Computed values

[ωB97X-D3(BJ)] gas-phase TS connecting the reactants Al(CH₃)₃ and SiH(NH₂)₃ with the products AlH(CH₃)₂ and Si(CH₃)(NH₂)₃, singlet path; second reactant: a molecular model of a hydride on nitride; surface modeled: silicon nitride (remark: another of the model's groups binds in the highest saddle, which may lie too low): absolute value of the imaginary frequency = 155 cm⁻¹, Al–N bond length (additional bond between the reactants) = 1.93 Å, Mayer bond order (MBO) of the additional Al–N bond linking the reactants = 0.69, Al–Si bond length (additional bond between the reactants) = 2.58 Å, Mayer bond order (MBO) of the additional Al–Si bond linking the reactants = 0.23, Hirshfeld partial charge summed over the first reactant's atoms = 0.04 e
[PBE0-D3(BJ) on r2SCAN+rVV10 geometries] borosilicate glass with four B to 15 Si (modelled as Si30B8O72), one Ar atom, at one cell's bottleneck, in a ring of 7 Si, 1 B and 8 O atoms, centred 1.94 Å from the nearest atom of the undisturbed glass, closest contact Ar to O 2.65 Å (remark: not checked against measurements; the glass is a bond-switching model): gas permeation barrier, taken as the maximum insertion energy along the easiest path through the glass with respect to the free gas = 1.45 eV, energy barrier for diffusion along the easiest path through the glass (highest point minus lowest-energy site) = 1.68 eV
[HSE06 on r2SCAN+rVV10 geometries] orthorhombic HfO₂ (Pbcn, nonpolar) with cation substitution levels of 6.25% Al and 6.25% Sc and a compensating O-site vacancy fraction of 3.12%, 0 GPa, Hf₂₈Al₂Sc₂O₆₂ quasirandom supercell, single configuration (remark: not checked against measurements): energy relative to the polar orthorhombic Pca2_1 phase = -7.4 meV per formula unit
[RPBE//rev-vdW-DF2] C₆H₆ adsorbed on Ru(101̄1), surface cell area 0.93 nm² (remark: not checked against measurements): average E_ads at 1.1 adsorbates/nm², negative for exothermic adsorption = -0.83 eV, average E_ads at 2.2 adsorbates/nm², negative for exothermic adsorption = -0.40 eV, average E_ads at 3.2 adsorbates/nm², negative for exothermic adsorption = 0.24 eV
[RPBE-D3//r2SCAN+rVV10] SiMe3(OH) adsorbed on hydroxylated monoclinic ZrO2(-111), with 4.5 bridging OH per nm², coverage 0.75 per nm², reacted: split into SiC3H9O (on Zr) and H (on O), 1 O-H bond opened (remark: not checked against measurements; other products may be lower): adsorption energy with surface reaction, referenced to the gas-phase molecule (exothermic negative) = -1.50 eV
[r2SCAN with HSE06 band edges] zinc oxide (ZnO), titanium-for-zinc substitution (Ti_Zn) (remark: a further charge may be stable; this method missed its lab check): most positive stable charge state = 2 e, lowest value of q among the stable charge states = 0.00 e
[rev-vdW-DF2//r2SCAN+rVV10] Ni(MeCp)2 adsorbed on hydroxylated α-Al2O3(0001), with 15.3 bridging OH per nm², undissociated, 0.73 molecules/nm² (remark: not checked against measurements): adsorbate binding energy E_b (more negative = stronger binding) = -0.70 eV
[r2SCAN+rVV10] β-Si3N4(0001) with 6.0 NH2 and 6.0 NH per nm², etch step (*N)2(*NH)SiBr + HF(g) + H2O(g) → (*N)2(*NH)SiF + HBr(g) + H2O(g) (HF replacing Br, with H2O as the proton's relay), 1.50 nm² cell: product Si-F bond length (new bond) = 1.62 Å
[r2SCAN+rVV10 on rescaled rev-vdW-DF2 geometries] N diffusion into the W(110) surface, 1.8 N atoms/nm², from the lowest-energy site within 2.15 Å below the surface to the lowest-energy site at a depth of 2.15–4.3 Å: overall energy barrier without zero-point correction = 1.91 eV
[HSE06 on r2SCAN geometries] amorphous In-Ga-Zn oxide (In:Ga:Zn = 1:1:4), O atom (bonded to 1 In and 3 Zn; 3.97 Å from the defect) at an O vacancy holding one H (charge -1; as H on metal; the missing O was bonded to 1 In and 3 Zn; nearest metals Zn at 1.6 Å, Zn at 1.8 Å, In at 2.0 Å, Zn at 2.1 Å and Zn at 3.5 Å) (remark: such values missed their lab check; a learned potential made the glass; it may ionize in a larger cell; metals trap two of the electrons, and in HSE06 such forms are almost never as stable as charge +1): ¹⁷O C_Q = -3.85 MHz
[HSE06 ΔSCF on r2SCAN geometries] gallium nitride (GaN), complex of a phosphorus-for-nitrogen substitution and a phosphorus-for-nitrogen substitution (P_N–P_N), charge 0, atom: N with 4 Ga at 1.92 to 1.95 Å, 3.3 Å from the defect (remark: such values missed their lab check): N 1s core-level binding energy shift from the defect-free crystal = -0.09 eV
[r2SCAN + Boltzmann transport] D022-Ga₃Ti (remark: this method missed its lab check): a-axis electron mean free path at 295 K, ρλ/ρ_ph = 12.3 nm, electron mean free path λ along c at 295 K, from the ρλ product and the phonon-limited resistivity = 11.9 nm, current-weighted electron mean free path along the a axis at 295 K = 13.0 nm, λ_e along c (current-weighted, T = 295 K) = 12.4 nm